DFT results

formula; symmetry; system; functional; remark; mean transverse strain [%]
alpha-NiS; P63/mmc; -0.8% uniaxial strain along [1-100]; GGA-PBEsol; -; 0.338
hexagonal LiBC; P6₃/mmc; under uniaxial strain of +1% in the [11̄00] direction; GGA-PBEsol; -; -0.065
D022 VAl₃; -; under uniaxial strain of +1.5% in the [110] direction; r2SCAN meta-GGA; -; -0.165
tetragonal ScGaAl₂N₄; P4mm; under uniaxial strain of +1% in the [001] direction; GGA-PBEsol; -; -0.289
rhombohedral Al4C3; R-3m; +2.4% uniaxial strain along [0001]; GGA-PBEsol; -; -0.274
rhombohedral BeZnS₂; R3m; under uniaxial strain of +1.5% in the [0001] direction; GGA-PBEsol; -; -0.338
tetragonal GeSiC₂; P4̄m2; under uniaxial strain of -1% in the [001] direction; GGA-PBEsol; -; 0.267
alpha-MgH₂; -; under uniaxial strain of -1% in the [110] direction; GGA-PBEsol; doubtful; 0.140
tetragonal GaAl₂P₃; I4̄m2; under uniaxial strain of +0.8% in the [001] direction; GGA-PBEsol; -; -0.262
hexagonal WC; P6̄m2; under uniaxial strain of +1.2% in the [0001] direction; GGA-PBEsol; -; -0.218
HfSiC2; P3m1; +2% uniaxial strain along [1-100]; GGA-PBEsol; -; -0.629
trigonal GaBPSb; P3m1; under uniaxial strain of -1.5% in the [0001] direction; GGA-PBEsol; doubtful; 0.192